{"formula": "a free-standing (001) film of 6 cation layers cut from polar orthorhombic (Pca21) ZrO2", "case": "polar axis c, 1×2 cell, with 2 × (OH⁻ added on the positive face and H⁺ added on the negative face), doped with 2 In for Zr and 1 O vacancy per 53 Å² cell, dopants in the outermost cation layer at the polarization's negative face", "xc": "PBEsol on r2SCAN+rVV10 geometries", "remark": "not checked against measurements", "In solution energy with bixbyite In2O3 as the In source and monoclinic ZrO2 as the sink [eV per In]": -0.152}
{"formula": "free-standing (101)-oriented anatase TiO2 film (I41/amd, 6 cation layers thick)", "case": "(2×1) slab cell, clean, 2 In-for-Ti substitution and 1 V_O per 39 Å² surface unit cell, dopants in the surface cation plane", "xc": "r2SCAN+rVV10", "remark": "not checked against measurements", "solution energy (taking up bixbyite In2O3 and giving off rutile TiO2) [eV per In]": 1.173, "change in the vacuum level difference across the slab relative to the undoped slab (surface closer to the dopants minus surface farther away) [eV]": -0.59}